[DFT-PBEsol] (110) Mn4FePtNi4 surface in P4/m, #83, d_slab = 14.1 Å: mean nearest-neighbor separation = 2.450 Å, film thickness (nucleus to nucleus) = 13.36 Å, smallest interatomic separation = 2.351 Å